Bi1 Pb2 Rb1 Se4 in Pmm2 / r2SCAN+rVV10 / magnetization M 0.00 Bohr magnetons per atom
B8 Ba24 H1 O24 Sb7 in Cm / HSEsol / magnetization M 0.00 Bohr magnetons per atom
Cu1 Li3 Rb2 S2 Se1 in C2/m / rev-vdW-DF2 / magnetization M 0.00 Bohr magnetons per atom
orthorhombic MgSnN2 / r²SCAN / magnetization M 0.00 Bohr magnetons per atom
Pb2 Pt3 in Pnma / r²SCAN / magnetization M 0.00 Bohr magnetons per atom
Ca10 Co1 Cr9 O40 in C2 / r2SCAN+U / magnetization M 0.05 Bohr magnetons per atom
Ge2 Ta1 in I4/mmm / r²SCAN / magnetization M 0.00 Bohr magnetons per atom
Al1 Co8 in I4/mmm / r²SCAN / magnetization M 1.53 Bohr magnetons per atom
LiTl2ZnAlS4 in C222 / r²SCAN / magnetization M 0.00 Bohr magnetons per atom
K1 O3 Rb1 Sn2 in R-3m / HSE / magnetization M 0.00 Bohr magnetons per atom
Na3Ga3Sb4 in I-43d / r²SCAN / magnetization M 0.00 Bohr magnetons per atom
Al2 N6 W3 in P6322 / r²SCAN / magnetization M 0.00 Bohr magnetons per atom
Na1 Nb1 Sb1 in P4/nmm / r2SCAN+rVV10 / magnetization M 0.00 Bohr magnetons per atom
Au1 Cu3 Sn1 in P213 / r²SCAN / magnetization M 0.00 Bohr magnetons per atom
Al1 As1 Ga1 Sb1 in R3m / r2SCAN+rVV10 / magnetization M 0.00 Bohr magnetons per atom
Ca1 Hf1 N15 O1 Y14 in P4mm / r2SCAN+rVV10 / magnetization M 0.00 Bohr magnetons per atom
Mo1 Tc2 V1 in Fm-3m / r²SCAN / magnetization M 0.10 Bohr magnetons per atom
Bi4 Ni3 U3 in I-43d / r²SCAN / magnetization M 0.00 Bohr magnetons per atom
Hf3 N1 in P6322 / r²SCAN / magnetization M 0.00 Bohr magnetons per atom
Ga1 O1 Sb1 Sr1 in P63mc / r2SCAN+rVV10 / magnetization M 0.00 Bohr magnetons per atom
Cd1 Pt4 S5 in I-4m2 / r2SCAN+rVV10 / magnetization M 0.00 Bohr magnetons per atom
As3 Cs1 In2 Zn1 in P42/mmc / r2SCAN+rVV10 / magnetization M 0.00 Bohr magnetons per atom
TiCoBi in F-43m / r²SCAN / magnetization M 0.00 Bohr magnetons per atom
Al6 As4 Ni5 O24 in C2/m / r2SCAN+U (remark: the magnetic order is undecided) / magnetization M 0.05 Bohr magnetons per atom